Simulation summary

Formula  Symmetry  System  Method  Remark  Result
Ga at the Σ9 (221)[1-10] symmetric tilt grain boundary in bcc Mo  -  one solute atom per 0.89 nm²  r2SCAN  not checked against measurements  ΔE_seg,FS from substitutional bulk Mo, minimum-energy site on either fracture surface, negative if bound -1.63 eV
ZnGaInO4  P2/m  vacancy–Sn complex (v_In–Sn_Ga), with its cations ordered, on the In site with 6 O neighbours at a mean 2.19 Å, net spin 2 μB at charge +2 and 1 μB at charge +1  r2SCAN  the same atoms are lower as another defect; one charge would lose its carrier to a band; such energies were too low in their lab check  Eem^vert (e⁻ capture, initial q = +2) 1.28 eV; vertical optical transition energy for hole ionization at q = +2 0.51 eV